Calculated properties

formula, system, functional, remark, quadrupole coupling C_Q of ⁶⁷Zn [MHz], field-gradient asymmetry η
a-InZnO (In:Zn = 1:3), "Zn atom (bonded to 4 O at 1.90 to 2.03 Å) (the lower in coupling of 2 such), undefected host, quenched structure no. 7", r²SCAN, "such values missed their lab check; a learned potential made the glass; the sign means little, as η is near 1", -14.9, 0.91
amorphous In-Zn oxide (In:Zn = 1:5), "Zn atom (bonded to 4 O; 3.98 Å from the defect) at an O vacancy (charge +2; the missing O was bonded to 4 Zn; nearest metals Zn at 2.0 Å, Zn at 2.1 Å, Zn at 2.3 Å, Zn at 2.5 Å and Zn at 3.3 Å)", r²SCAN, such values missed their lab check; a learned potential made the glass; includes a lasting rearrangement of the glass, 7.4, 0.41
amorphous In-Ga-Zn-O (In:Ga:Zn = 1:3:6), "Zn atom (bonded to 4 O; 2.64 Å from the defect) at interstitial H (charge -1; as a hydroxyl; nearest metals Zn at 2.4 Å, Ga at 2.4 Å, Zn at 2.5 Å, Zn at 2.6 Å and Ga at 2.6 Å)", r²SCAN, "such values missed their lab check; a learned potential made the glass; metals trap two of the electrons, and in HSE06 such forms are almost never as stable as charge +1; includes a lasting rearrangement of the glass; the sign means little, as η is near 1", -23.2, 0.98
a-InZnO (In:Zn = 1:2), "Zn atom (bonded to 4 O; 3.47 Å from the defect) at an O vacancy holding one H (charge +1; as H on metal; the missing O was bonded to 4 Zn; nearest metals Zn at 1.9 Å, Zn at 1.9 Å, Zn at 2.0 Å, Zn at 2.5 Å and Zn at 3.5 Å)", r²SCAN, such values missed their lab check; a learned potential made the glass, -22.5, 0.35